Calculated properties

monoclinic Al1 As2 Ga2 Sb1 (Cm) by PBE0@PBE → theoretical min. direct gap 1.808 eV